Computed values

gaseous W(O)Et4⁻, doublet, anion of: tetraethyloxotungsten | ωB97X-D3(BJ) | largest C-W-O angle 114 degrees